Computed values

## CaAl2Te4 (P4/nbm, no. 125)
r2SCAN results
lattice constant a: 8.160 Å
lattice constant c: 6.733 Å
density: 4.478 g/cm³
mean distance to the nearest neighbour: 2.741 Å

## PtIrNi2Al4 (Pmm2)
MS2 results
volume: 13 Å³ per atom

## V6GeSn5 (P3m1, no. 156)
PBEsol results
remark: doubtful
volume: 23 Å³ per atom

## ordered Ge0.25Sn0.5Si0.25 (Cm, no. 8)
r2SCAN results
theoretical band gap: 0.0 eV

## Sc2Pd2AgAu (Amm2, no. 38)
r2SCAN results
volume: 18 Å³ per atom

## InNbO4 (indium niobate) (P2_1/c, no. 14)
r2SCAN results
lowest optical phonon at the zone centre (negative if imaginary): -115.9 cm⁻¹
mean electronic relative permittivity: 5.262
long-wavelength refractive index (mean over directions): 2.294

## ordered In0.5Ga0.5Se0.75Te0.25 (Cm, no. 8), (100) plane strained biaxially by -1%
SevenNet-0+D3(BJ) (machine-learned potential) results
remark: without LO-TO splitting
top optical phonon: 261 cm⁻¹

## LiMn2GaO4 (I-42m)
HSE06 results
remark: not the ground state
largest spin moment on one atom: 4.266 μB

## Ge2TeSe6 (C2/m, no. 12), lattice parameters set to Sn2TeSe6 values
OFR2 results
theoretical band gap: 0.0 eV

## Au2AgCu (Immm, no. 71)
BEEF-vdW results
density of states within about 0.2 eV of the Fermi level: 0.295 states/eV per atom
mean Fermi velocity: 10.64 10⁵ m/s
Drude plasma energy (mean over directions): 8.311 eV
resistivity times mean free path, ρλ (mean over directions): 8.978 10⁻¹⁶ Ω m²

## Hf4S5Te3 (P3m1)
rVV10 results
energy of formation: -1.3 eV per atom

## LaYMo2N6 (Pm, no. 6)
AM05 results
mean electron mass: 0.78 electron masses

## Hf4TiS6Se4 (P3m1), -1% uniaxial strain along [1-100]
PBEsol+DMFT results
largest lasting moment of a d shell in the paramagnet: 0.000 μB
largest instantaneous moment of a d shell: 1.434 μB

## ZrTaSeTe3 (P3m1), +1% biaxial strain in the (0001) plane
HSE06+D3(BJ) results
remark: without LO-TO splitting
top optical phonon: 272 cm⁻¹

## Mg4SnSe2Te3 (R3m, no. 160), +2% biaxial strain parallel to (0001), zero out-of-plane strain
PBEsol results
remark: without LO-TO splitting
top optical phonon: 273 cm⁻¹

## VFe2Rh (I4/mmm, no. 139)
MACE-MPA-0 (machine-learned potential) results
lowest optical phonon at the zone centre (negative if imaginary): 133.2 cm⁻¹

## Y3ScCu4 (P4/mmm, no. 123)
PET-OMat-S (machine-learned potential) results
bulk modulus: 73 GPa

## CaMnBr4Cl2 (C2)
r2SCAN+rVV10 results
remark: doubtful
hole mass (harmonic mean over directions): 1.053 m_e

## NaBaTi2O6 (P4/mmm, no. 123)
SevenNet-0 (machine-learned potential) results
elastic constant C44: 68.67 GPa
Poisson's ratio (Hill average): 0.295
longitudinal speed of sound in a polycrystal: 7.373 km/s
transverse speed of sound in a polycrystal: 3.973 km/s
elastic Debye temperature: 569.0 K

## LuTi2TaO8 (I-4m2)
PBEsol results
theoretical band gap: 2.8 eV

## Cs3HF2 (P-3m1, no. 164)
PBEsol results
static permittivity: 10

## Zr2AuAs4 (P-4m2, no. 115)
r2SCAN results
energy of formation: -0.8 eV per atom

## ordered Sc0.875Ga0.125N (Cmmm, no. 65)
PBEsol results
elastic Debye temperature: 837.9 K

## SrMgPdGe2 (I-4m2, no. 119)
r2SCAN results
resistivity at 300 K: 17 μΩ cm

## ordered Ge0.75Si0.25 (R3m, no. 160), (0001) plane strained biaxially by +1%
rMS-RPBEl results
energy relative to the unstrained cell: 2.452 meV/atom
mean in-plane stress, positive in tension: 1.790 GPa

## LiTl4Br3I2 (C2/m, no. 12)
rev-vdW-DF2 results
energy of formation: -1.1 eV per atom

## L10 FeCo (P4/mmm, no. 123)
PBEsol results
net moment: 2.2 μB per atom
expt.: FeCo (CuZn type, Pm-3m): saturation moment per atom = 2.35 μB (0 K, ordered state)

## FrKI2 (R-3m, no. 166), (0001) plane strained biaxially by +3%
BEEF-vdW results
energy relative to the unstrained cell: 3.565 meV/atom
mean in-plane stress, positive in tension: 0.340 GPa

## K2TiRuF6 (Fm-3m)
PBEsol+SOC results
remark: doubtful
largest spin moment on one atom: 2.449 μB
largest orbital moment on one atom, in size: 0.275 μB

## ordered Sn0.125Ge0.125Si0.75 (Cm, no. 8)
r2SCAN results
theoretical band gap: 0.5 eV

## CsHSe (Pm, no. 6)
LDA results
theoretical smallest direct gap: 2.260 eV

## hcp rhodium metal (P6_3/mmc, no. 194)
MN15-L results
remark: doubtful
mean Fermi velocity: 3.889 10⁵ m/s